reaction [Sn(OH)₄(H₂O)₂] + C₂H₈O₇P₂ ⇌ [Sn(C₂H₆O₇P₂)(OH)₂(H₂O)₂] + 2 H₂O in aqueous solution, ligand, in any protonation state: 1-hydroxyethane-1,1-diphosphonate
functional: r2SCAN-D4/SMD//B3LYP-D4 with no outer waters
remark: not checked against measurements, and ωB97M-V/SMD's mean absolute error on binding constants is 8.1 log units
log Keq at 25 °C: 15.0